DFT-PBEsol predicts that the band of the Si-O stretch of O bonded to Hf and Si (mixed with the bend of OH bonded to Si; 2 modes per cell) at the reacting site before the step O-H* + O-Hf(NEtMe)3* → (O)2Hf(NEtMe)2* + HNEtMe (earlier: Hf(NEtMe)4 binds at O-H and loses NEtMe as HNEtMe) on a-SiO$_2$ (4.1 OH/nm²) (1.5 nm² cell) (remark: not checked against measurements; one small patch, and a learned potential made the glass) has an IR intensity per cell with the field normal to the surface of 220 km/mol.
DFT-PBEsol predicts that the band of the antisymmetric Ge-H stretch of GeH3 bonded to Sn (2 modes per cell) at the reacting site after the step Ge2H6(g) → GeH3* + GeH3* (at the two atoms of one dimer (bare Si and bare Sn)) on otherwise H-covered Si(001)-2×1 (2.4 nm² cell) (remark: not checked against measurements; the product may have lower forms; rough, from few k-points) has an IR intensity per cell summed over both in-plane directions of 210 km/mol.
rev-vdW-DF2 predicts that the band of the symmetric Pt-C stretch of CH3 bonded to Pt (one mode per cell) at the reacting site after the step Pt(MeCp)Me3 → Pt(MeCp)Me2* + Me* on Ir(111) with no preadsorbed species (1.0 nm² cell) (remark: not checked against measurements; other bonds also changed, which the equation doesn't show; the product may have lower forms) has an IR intensity per cell with the field normal to the surface of 0.0 km/mol.
DFT-PBEsol gives the band of the scissor of SH2 bonded to Zn (3 modes per cell) at the reacting site after the step S-H* + MoO2Cl2 → S-MoO2Cl* + HCl on H$_2$S/zb-ZnS(110) (one molecule per top-layer Zn, 1/3 dissociated into SH and H) (1.2 nm² cell) (remark: not checked against measurements; the product may have lower forms; rough, from few k-points) an IR intensity per cell summed over both in-plane directions of 390 km/mol.
DFT-PBEsol predicts that the band of the N-H stretch of weakly hydrogen-bonded NH bonded to Hf and Si (one mode per cell) at the reacting site before the step N-Hf(NH2)(NEtMe)2* + NH3 → N-Hf(NH2)2(NEtMe)* + HNEtMe (earlier: Hf(NEtMe)4 binds at N-H and loses NEtMe as HNEtMe, then NH3 replaces the grafted group's NEtMe with NH2, releasing HNEtMe) on (0001) surface of β-Si$_3$N$_4$ bearing 6.0 NH$_2$ and 6.0 NH per square nanometer (1.5 nm² cell) (remark: not checked against measurements; rough, from few k-points) has an IR intensity per cell summed over both in-plane directions of 72 km/mol.
r2SCAN+rVV10 predicts that the band of the Al-F stretch of F bonded to Al and Mo (mixed with the Mo-F stretch of F bonded to Mo; the higher in wavenumber of 2 such; one mode per cell) at the reacting site after the step MoF6 → MoF5* + F* on Al(111) with no preadsorbed species (1.1 nm² cell) (remark: not checked against measurements; the product may have lower forms) has an IR intensity per cell with the field normal to the surface of 2.2 km/mol.
DFT-PBEsol gives the band of the rock of CH3 bonded to Al (the lower in wavenumber of 2 such; 2 modes per cell) at the reacting site before the step O-H* + O-AlMe2* → (O)2AlMe* + CH4 (earlier: AlMe3 monomer binds at O-H and loses Me as CH4) on a-InGaZnO$_4$ (6.9 OH/nm²) (1.2 nm² cell) (remark: not checked against measurements; one small patch, and a learned potential made the glass) an IR intensity per cell with the field normal to the surface of 8.2 km/mol.
r2SCAN+rVV10 predicts that the band of the umbrella of CH3 bonded to Si (one mode per cell) at the reacting site after the step SiH3CH3(g) → SiH2CH3* + H* (at the two atoms of one dimer (bare Si and bare Si)) on 2×1 reconstruction of clean Si$_{0.5}$Ge$_{0.5}$(001) (2.5 nm² cell) (remark: not checked against measurements; the product may have lower forms) has an IR intensity per cell with the field normal to the surface of 0.6 km/mol.
rev-vdW-DF2 predicts that the band of the Al-O stretch of OH bonded to two Al (one mode per cell) at the reacting site before the step O-HfCl3* + H2O → O-HfCl2(OH)* + HCl (earlier: HfCl4 binds at O-H and loses Cl as HCl) on α-Al$_2$O$_3$(0001) (hydroxylated, bridging OH: 15.3 nm⁻²) (1.4 nm² cell) (remark: not checked against measurements; less sure, as it couples to atoms that were held) has an IR intensity per cell with the field normal to the surface of 4.9 km/mol.
DFT-PBEsol predicts that the band of the antisymmetric C-H stretch of CH3 bonded to C (4 modes per cell) at the reacting site after the step Ru(dmbd)(CO)3 → Ru(dmbd)(CO)2* + CO* (dmbd = 2,3-dimethylbutadiene) on Mo(110) with no preadsorbed species (1.1 nm² cell) (remark: not checked against measurements; the product may have lower forms) has an IR intensity per cell with the field normal to the surface of 7.2 km/mol.
DFT-PBEsol predicts that the band of the bend of NH bonded to Al and Hf (mixed with the bend of NH bonded to three Al; the higher in wavenumber of 2 such; one mode per cell) at the reacting site before the step N-H* + N-Hf(NH2)3* → (N)2Hf(NH2)2* + NH3 (earlier: HfCl4 binds at N-H and loses Cl as HCl, then NH3 replaces the grafted group's Cl with NH2, releasing HCl (three times)) on AlN(10-10), with one NH2 on each top Al and one H on each top N (0.9 nm² cell) (remark: not checked against measurements; another conformer than in r2SCAN+rVV10; rough, from few k-points) has an IR intensity per cell summed over both in-plane directions of 220 km/mol.
rev-vdW-DF2 predicts that the band of the twist of CH2 bonded to C and N (one mode per cell) at the reacting site after the step Ge-H* + Hf(NEtMe)4 → Ge-NEtMe* + HfH(NEtMe)3 on H–Ge(100)(2×1) with one Ge–H bond per dimer atom (1.3 nm² cell) (remark: not checked against measurements; the product may have lower forms) has an IR intensity per cell with the field normal to the surface of 0.1 km/mol.
DFT-PBEsol predicts that the band of the bend of OH bonded to two Hf (the highest in wavenumber of 5 such; one mode per cell) at the reacting site before the step O-H* + RuCp2 → O-Ru(C5H5)* + CpH on hydroxylated ($\bar{1}$11)-oriented monoclinic HfO$_2$ surface with 2.3 × 10¹⁴ terminal and 2.3 × 10¹⁴ bridging OH per cm² (1.3 nm² cell) (remark: not checked against measurements; rough, from few k-points) has an IR intensity per cell summed over both in-plane directions of 130 km/mol.
r2SCAN+rVV10 predicts that the band of the skeletal bend at C bonded to two C, N and two W (mixed with the skeletal bend at W bonded to N and 10 W; the 2nd highest in wavenumber of 3 such; one mode per cell) at the reacting site after the step aniline → NHPh* + H* (aniline dissociates at a bond to H) on bare W(110) (1.1 nm² cell) (remark: not checked against measurements; the product may have lower forms) has an IR intensity per cell with the field normal to the surface of 0.0 km/mol.
r2SCAN+rVV10 gives the band of the symmetric Ru-O stretch of O bonded to three Ru and Ti (the lower in wavenumber of 2 such; one mode per cell) at the reacting site after the step TiCl4 → TiCl3* + Cl* on Ru(0001) with 0.25 ML of O in hcp hollows, (2×2) (1.0 nm² cell) (remark: not checked against measurements; the product may have lower forms) an IR intensity per cell with the field normal to the surface of 0.5 km/mol.
r2SCAN+rVV10 predicts that the band of the bend of OH bonded to three Y (the higher in wavenumber of 2 such; one mode per cell) at the reacting site before the step O-H* + SiMe3(NMe2) → O-SiMe3* + HNMe2 on bixbyite Y$_2$O$_3$(111) hydroxylated to 3.1 bridging OH groups per nm² (1.9 nm² cell) (remark: not checked against measurements) has an IR intensity per cell with the field normal to the surface of 0.5 km/mol.
rev-vdW-DF2 gives the band of the rock of CH3 bonded to Si (the 3rd highest in wavenumber of 3 such; one mode per cell) at the reacting site after the step SiMe3Cl → SiMe3* + Cl* on TiN(100) (bare) (1.2 nm² cell) (remark: not checked against measurements; the product may have lower forms) an IR intensity per cell with the field normal to the surface of 0.0 km/mol.
r2SCAN+rVV10 predicts that the band of the wag of NH2 bonded to Ga (one mode per cell) at the reacting site after the step N-H* + SiMe3(NMe2) → N-SiMe3* + HNMe2 on (10$\bar{1}$0) surface of GaN with one NH$_2$ group bonded to each outermost gallium and one hydrogen atom to each outermost nitrogen (1.0 nm² cell) (remark: not checked against measurements; the product may have lower forms) has an IR intensity per cell with the field normal to the surface of 0.2 km/mol.